Simulation summary

crystal & symmetry & system & lab value & theory & remark & result \\
\hline
C8H6Cl4 & P-1 & - & - & rVV10 & - & cell volume per atom 13.0 Å3/atom \\
trigonal ClLa$_2$NO & No. 156 & - & - & r2SCAN meta-GGA & - & effective mass of electrons 0.71 m0 \\
wurtzite AsGa & No. 186 & sheared by +1.8% between the [0001] and [1$\bar{1}$00] axes & unstrained AsGa (F-43m): electron mass = 0.068 m_e (Γ valley) & PBEsol+D3(BJ) & - & effective mass of electrons 0.04 m0 \\
Ga4BAs3Sb2 & Cm & - & - & optB88-vdW & doubtful: it includes the strain energy of another functional's geometry & ΔE$_f$ -0.12 eV atom⁻¹ \\
tetragonal Cu$_4$MnS$_5$ & No. 82 & - & - & DFT-LDA & - & magnetic moment 0.21 μB per atom \\
tetragonal Ge$_2$TiW$_2$ & No. 127 & - & - & GGA-PBEsol & - & ΔE$_f$ -0.02 eV atom⁻¹ \\
orthorhombic C$_2$H$_{10}$N$_2$O$_5$ & No. 18 & biaxially strained by +2.4% in the (100) plane & - & DFT-LDA & - & calculated direct band gap 3.409 eV \\
SrLaVO4 & Cmmm & - & - & BLYP & - & magnetic moment 0.28 μB per atom \\
tetragonal CoGeNi$_2$ & No. 123 & in the CoNi$_2$Sn lattice & - & vdW-DF-C09 & - & magnetic moment 0.28 μB per atom \\
triclinic C$_{10}$H$_{22}$MnN$_4$O$_{16}$P$_4$ & No. 2 & P = 5 GPa & - & SOGGA & - & maximum site-projected spin moment 4.485 μ_B \\
K6Fe2O5 & Cm & +1.6% uniaxial strain along [001], other dimensions held & - & GGA-PBEsol & - & calculated bandgap energy 1.34 eV \\
triclinic AsBePRb$_4$ & No. 1 & - & - & PET-MAD-S 1.6 (machine-learned potential) & - & ΔE$_f$ -0.50 eV atom⁻¹ \\